Simulation summary

We ran rev-vdW-DF2 on In_S in free-standing monolayer 1T-SnS₂ (remark: the same atoms are lower as another defect; not checked against measurements) and found that its E_f^0 referenced to solid indium and α-sulfur is 1.55 eV. When the cross-layer V_Se–C_Se complex in freestanding single-layer 2H-MoSe₂ is calculated with r2SCAN+rVV10 (remark: a lower bound, as the guest's own compounds aren't counted; not checked against measurements), the charge-neutral formation energy, Mo-rich limit, C from graphite is 2.78 eV and the charge-neutral formation energy, Se-rich limit, C from graphite is 4.82 eV. We ran HSE06 on Nb on W's site beside C on S's site in free-standing monolayer 2H-WS₂ (remark: a lower bound, as the guest's own compounds aren't counted; not checked against measurements) and found that its formation energy when neutral (W-rich, with Nb from bcc Nb and C from graphite) is 2.02 eV and its formation energy when neutral (S-rich, with Nb from bcc Nb and C from graphite) is 0.65 eV. We ran HSE06 on an adatom of Pt on free-standing monolayer GaSe (remark: the same atoms are lower as another defect; a hybrid suits the metal reservoir poorly; not checked against measurements) and found that its E_form (neutral, fcc Pt reference) is 1.63 eV. We ran HSE06 on Fe on Zr's site in free-standing monolayer 1T-ZrS2 (remark: a hybrid suits the metal reservoir poorly; not checked against measurements) and found that its formation energy when neutral (from bcc Fe and hcp Zr) is 5.20 eV. When 2% biaxially compressed free-standing ML 2H-WSe₂ containing one Ta_W defect is calculated with r2SCAN+rVV10 (remark: depends on the cell's size; not checked against measurements), the charge-neutral formation energy with respect to bcc tantalum and bcc tungsten is -0.62 eV.